When zircon-type CrYO4 is calculated with HSE06, the formation energy is -2.59 eV/atom.
When the (001) face of AuCa (Pnma, #62) is calculated with r²SCAN, the surface energy is 0.75 J/m2.
When Ti6Ru6OsAl (R-3m) is calculated with r²SCAN, the mean energy of a set of vacancies is 3.21 eV.
When ZnSb2F8 (C2/m) is calculated with rev-vdW-DF2, the formation energy is -2.37 eV/atom.
We ran r²SCAN on Ni2Co (P-3m1, #164) and found that its density is 9.22 g/cm³, its energy above competing phases is 22 meV/atom, its cohesive energy is 4.67 eV/atom and its states at Fermi level is 1.02 per eV per atom.
We ran r2SCAN+U on Co5NiLi9Si5O20 (Pc, #7) and found that its bulk modulus is 101 GPa.
We ran r²SCAN on Ta3Mg5N8 (R-3m, #166) and found that its formation energy is -1.30 eV/atom.
When Cu2SbTe2 (R-3m, #166) is calculated with r²SCAN, the volume is 26.8 Å³/atom.
When Sc2ZnO4 (Fd-3m, #227) is calculated with HSE06, the calculated band gap is 4.89 eV.
We ran HSE06+D3 on B2SeS (R3m) and found that its formation energy is -0.34 eV/atom.
When the carbon interstitial in Pt4Pd (R-3m, #166) is calculated with r²SCAN, the binding energy of one added C atom is -0.66 eV, the volume that one added C atom takes up is 7.1 Å³ and the change of the cell's net moment with one C atom added is -17.38 μB.
When PbGaF7 (P21) is calculated with r²SCAN, the density is 6.03 g/cm³, the energy above competing phases is 29 meV/atom and the cohesive energy is 3.72 eV/atom.
We ran r²SCAN on IrAlSi (Cmce) and found that its bulk modulus is 176 GPa.
We ran PBEsol on KSbS2 (C2/c, #15) and found that its magnetic moment is 0.00 μB/atom.
We ran PBEsol on RbNbO3 (R3m) and found that its formation energy is -2.53 eV/atom.
In the lab, TeO2 (P41212) shows a formation enthalpy of -77.69 kcal/mol (298 K). We ran r²SCAN on α-TeO2 and found that its formation energy is -1.06 eV/atom.
We ran G0W0@r2SCAN (with r2SCAN's spin-orbit coupling added) on In4Zn5As4Te5 (Imm2, #44) and found that its calculated least direct gap by G0W0 with spin-orbit coupling is 1.23 eV and its calculated excess of the least direct gap over the band gap by G0W0 with spin-orbit coupling is 0.00 eV.
When the (0001) surface of Pd3Ga (P63/mmc) is calculated with r²SCAN, the surface energy is 1.40 J/m2.
We ran the study of a defect (r2SCAN, along one configuration coordinate) on cobalt replacing nickel in AlNi2KO6 (Cmcm, #63) and found that its room-temperature width of the acceptor's emission band is 0.13 eV.
When Pd5TcTi2 (Pmmm, #47) is calculated with r²SCAN, the volume is 14.7 Å³/atom.
We ran HSE06 on Re3InN6 (P6_3/mcm, #193) and found that its calculated band gap is 0.53 eV.
When the (101) face of Co2Ta2GeSi (P-4m2, #115) (treated as non-magnetic) is calculated with r²SCAN (remark: may be polar), the surface energy is 2.65 J/m2.
When the (130) face of MnMg6O8 (Cmcm, #63) is calculated with r²SCAN, the surface energy is 1.50 J/m2.
When interstitial H in Sn5O6 (P21/c) is calculated with the study of a defect in DD-RSH-CAM (with r2SCAN+rVV10's lattice and size correction), the defect's acceptor level by DD-RSH-CAM, above the valence-band top is 2.05 eV, the defect's deepest level by DD-RSH-CAM, from the nearer band edge is 0.45 eV, the interstitial hydrogen's donor level below the conduction-band bottom, by DD-RSH-CAM is 0.45 eV and the formation energy of interstitial H⁺ at the valence-band top, from H2 gas, by DD-RSH-CAM is -0.45 eV.
We ran r²SCAN on Ta2O5 (P2/m, #10) and found that its mean surface energy of the equilibrium shape is 0.89 J/m², its share of the equilibrium shape on its main form of face is 36 %, its flatness of the equilibrium shape is 1.48, its elongation of the equilibrium shape is 1.64, its sphericity of the equilibrium shape is 0.85 and its formation energy of a 5 nm particle is -2.954 eV per atom.
When Zr5Cs4O12 (P-3m1, #164) is calculated with r2SCAN+rVV10, the bulk modulus is 80 GPa.
When Re3Ta5Sc6N16 (Amm2, #38) is calculated with PBEsol, the volume is 10.7 Å³/atom.
We ran r²SCAN on the (010) face of Mn2Gd2O7 (Ima2, #46) and found that its ionization potential is 5.39 eV.
We ran r2SCAN+rVV10 on Hf2Pb2Ge11O30 (C2/m, #12) and found that its magnetic moment is 0.00 μB/atom.
We ran HSE06 on Hf2N2Po (P21/c) and found that its calculated least direct gap is 0.78 eV and its calculated band gap with spin-orbit coupling is 0.35 eV.
When Hf2BN (R-3m, #166) is calculated with r²SCAN, the shear modulus is 169 GPa and the Young's modulus is 409 GPa.
We ran r²SCAN on the (001) surface of NiCo2AsTe2 (Cmcm) (slab: large) and found that its adsorption energy of O by r2SCAN is 1.56 eV, its adsorption energy of OH by r2SCAN is 1.06 eV and its adsorption energy of O less that of OH by r2SCAN is 0.51 eV.